Calculated properties

Cu2HgO4 (P-1)
functional: r2SCAN
V/N: 13.2 A^3/atom